First-principles data

* wurtzite aluminium nitride, Zn(Al)-C(N) complex, charge -1, spin 1/2, about C3v symmetry, nucleus: Zn with 3 N at 2.00 Å and 1 C at 2.12 Å, part of the defect, 2.12 Å from the atom with the most spin: PBEsol on HSE06 geometries (remark: the isotropic part lacks core polarization) isotropic hyperfine coupling constant of ⁶⁷Zn 10.3 MHz, ⁶⁷Zn anisotropic hyperfine constant b (A∥ = a + 2b) 15.0 MHz
* wurtzite ZnO [P63mc], N on O's site next to interstitial Li, charge +1, spin 1/2, about Cs symmetry, nucleus: Zn with 3 O at 1.93 to 1.94 Å and 1 N at 2.18 Å, 2.18 Å from the atom with the most spin: PBEsol on HSE06 geometries (remark: the isotropic part lacks core polarization) isotropic hyperfine coupling constant of ⁶⁷Zn -12.8 MHz, ⁶⁷Zn anisotropic hyperfine constant b (A∥ = a + 2b) 8.05 MHz